DFT results

formula  symmetry  system  theory  remark  result
BeAg2SiS4  I-4, #82  -  PBEsol  -  computed E_g (direct) 2.211 eV
In6WO12  R-3, #148  -3.6% axial strain along [0001] at fixed cross-section  HSE06  -  computed E_g (direct) 3.979 eV
C2INO  P-1, #2  P = 4 GPa  rMGGAC  -  computed E_g (direct) 1.792 eV
ordered MgS0.25Te0.75  Cm, #8  -  HSE06  -  computed E_g (direct) 2.789 eV; directionally averaged hole effective mass (harmonic mean) 0.469 m₀
Mg3Hg4S5Se2  R3m  -  r2SCAN0+SOC  -  computed E_g (direct) 1.897 eV
Au2ZnSiSe4  I-4  -  LC-ωPBE  -  computed E_g (direct) 5.631 eV
Na2H2ClF3  Pm  +1.5% biaxial strain in the (001) plane  M11-L  -  computed E_g (direct) 4.060 eV
Cu2N2C2SO  Pm  -  rVV10  -  computed E_g (direct) 2.267 eV
NaSe  C2/m, #12  -  HSE06  -  computed E_g (direct) 1.762 eV
SrHfV2O8  P-3m1  -  DD-r2SCANH  -  computed E_g (direct) 5.913 eV
InAlAsSb  Pmm2, #25  P = 0.5 GPa  M06-SX  -  computed E_g (direct) 0.929 eV
SrCa5P3At3  Cm, #8  P = 6 GPa  DD-r2SCANH+SOC  -  computed E_g (direct) 2.873 eV
CdSnSb2  I-42d, #122  -1.2% (100) biaxial strain  HSE06  -  computed E_g (direct) 0.210 eV; energy relative to the unstrained structure 1.938 meV/atom; avg. in-plane stress (+ = tension) -0.751 GPa
ScSnIO6  P312  +1.2% biaxial strain in the (0001) plane  HISS  -  computed E_g (direct) 2.643 eV
BeZnSn2P2As2  P1, #1  using the BeZnGe2P2As2 cell parameters  HSE06  -  computed E_g (direct) 1.328 eV
sulvanite-type Cu3NbS4  -  -  HSE06  -  computed E_g (direct) 3.135 eV
SbBr3  P-1  at 3 GPa  r2SCAN+D3(BJ)  -  computed E_g (direct) 2.279 eV
MgHg2Cd2S5  Imm2, #44  using the MgHg2Zn2S5 cell parameters  HSE06  -  computed E_g (direct) 1.712 eV
CsKSe  F-43m, #216  -  PBEsol+SOC  -  computed E_g (direct) 2.090 eV
SrLaAuSTe2  Cmcm, #63  +1.6% (001) biaxial strain  LMBJ  -  computed E_g (direct) 1.258 eV
NaHgSbO4  I-4  -  HSE06  doubtful: it relaxed to a cell whose proportions differ from the given one's by over 8%  computed E_g (direct) 2.811 eV; directionally averaged hole effective mass (harmonic mean) 2.358 m₀; stiffness matrix element C11 43.08 GPa; stiffness matrix element C12 49.19 GPa; stiffness matrix element C13 33.69 GPa; stiffness matrix element C33 33.26 GPa
SrOBr  C2/m, #12  using the CaOBr cell parameters  rVV10  -  computed E_g (direct) 2.590 eV
Ga3Al2N4P  Cm, #8  -1% (010) biaxial strain  r²SCAN  -  computed E_g (direct) 1.173 eV
Mg3BN3  P6_3/m, #176  -  AM05  -  computed E_g (direct) 2.520 eV